Simulation summary

K2TaNbO6 (space group Pmm2, orthorhombic), 1/1 superlattice
functional: DFT (PBE)
average bond length from Ta to its 6 closest atoms: 2.027 Å

HfZrTaNbS8 (space group Pm, monoclinic), 2/2 superlattice
functional: PBE+D3(BJ)
average bond length from Ta to its 6 closest atoms: 2.475 Å
average bond length from Nb to its 6 closest atoms: 2.481 Å

TaNbMo2As4 (space group P-1, triclinic), 2/2 superlattice
functional: DFT (PBE)
average bond length from Ta to its 6 closest atoms: 2.676 Å

TaNbCN (space group Pmm2, orthorhombic), 4/4 superlattice
functional: DFT (PBE)
average bond length from Ta to its 6 closest atoms: 2.250 Å

Ta3Nb3C2N4 (space group Pmm2, orthorhombic), 2/2 superlattice
functional: DFT (PBEsol)
average bond length from Ta to its 6 closest atoms: 2.224 Å